Simulation summary

compound  system  method  remark  energy of the transition state relative to the gas-phase reactant [eV]
transfer of one hydrogen atom from CH3CH2OH* to the surface, leaving CH3CHOH*, on Mo(110) initially covered with 2.3 Cp rings/nm²  slab cell with a surface area of 1.75 nm²  optB88-vdW//rev-vdW-DF2  the same calculation in rev-vdW-DF2 missed its lab check on clean surfaces' barriers; any barrier to entering the layer is left out  0.06
reaction Ru(CH2CHCHCH2)(PhEt)* → Ru(CH2CHCCH2)(PhEt)* + H* on Ru(10-15) precovered with 11.8 H per nm²  1.69 nm² cell, PhEt: ethylbenzene  r2SCAN+rVV10//rev-vdW-DF2  the same calculation in rev-vdW-DF2 missed its lab check on clean surfaces' barriers  -2.69
the reaction SiHF3* → SiHF2* + F* on Rh(100)  -  RPBE//rev-vdW-DF2  it probably has a faster way to split; DFT didn't follow the whole path  1.21
IrF6* → IrF5* + F* on Ir(211) with 11.0 × 10¹⁴ F atoms/cm² present beforehand  slab cell with a surface area of 1.09 nm²  r2SCAN+rVV10//rev-vdW-DF2  the same calculation in rev-vdW-DF2 missed its lab check on clean surfaces' barriers; the barrier may be too high, as the path starts above the reactants' lowest state; the layer rearranges into a higher form than its reference, and a lower one may exist; a lower path, on which other bonds change too, may exist  -0.28
the reaction Ni(acac)2* → Ni(CH3C(O)CC(CH3)O)(acac)* + H* on Al/Ni-terminated NiAl(110) precovered with 3.0 C2H5 per nm²  1.64 nm² cell, acac: acetylacetonate  RPBE//rev-vdW-DF2  any barrier to entering the layer is left out  2.89
the reaction WF6* → WF5* + F* on Si-terminated tetragonal WSi2(112) precovered with 18.5 W per nm²  1.24 nm² cell  RPBE//rev-vdW-DF2  the layer is metastable; only an estimate, as no saddle converged  -3.11